Simulation summary

Formula	Symmetry	System	measured	Theory	Remark	Result
Hg3 Mg1 Te5 Zn1	Imm2	(100) in-plane biaxial strain of -1.5%	-	DFT-PBEsol	-	longest distance from Zn to its first shell of neighbours 2.664 Å; strain normal to the (100) plane 1.399 %
Fe4 P1	Pm3̄m	-	-	LAK	-	net moment 2.2 μB/atom
WZ indium arsenide	-	-	InAs (zincblende, F-43m): bulk modulus = 60 GPa	DFT-r2SCAN	-	bulk modulus 57 GPa
InGaSSe	-	sheet	-	HSE06@PBE	-	ionization energy 6.3 eV
Al1 Cs2 I6 Li1	P4/mmm	-	-	MACE-MPA-0 (machine-learned potential)	-	volume 42 Å³/atom
Sr2HfRuO6	P4/mmm	-	-	DFT (LDA)	doubtful	energy of formation -2.9 eV/atom
PbLa2TiO6	R-3	at 4.5 GPa	-	PET-MAD-S 1.6+D3(BJ) (machine-learned potential)	-	volume 14 Å³/atom
indium(I) chloride	I4/mmm	-	-	r²SCAN+rVV10	-	mean electron mass 0.48 m_e
Mo1 O6 Te1	P4/mmm	under 2.5 GPa pressure	-	MACE-MPA-0 (machine-learned potential)	-	volume 14 Å³/atom
Zr2TiSiO8	I-4m2	-1% biaxial strain in the (001) plane	-	rigid-ion Morse (force field)	-	volume 11 Å³/atom
Fe1 S2 Sb1 Te2	P6̄m2	-	-	SCAN	-	net moment 0.3 μB/atom
Ge1 O5 W1	I4mm	-	-	PET-OMat-S (machine-learned potential)	-	lowest optical phonon at the zone centre (negative if imaginary) -173.2 cm⁻¹